- NaTi2(AsO4)3 (space group R-3c): HSE06 calculated min. direct gap 4.33 eV
- KCaSb (space group P4/nmm): HSE06 calculated min. direct gap 2.43 eV, calculated electronic band gap E_g with SOC included 2.16 eV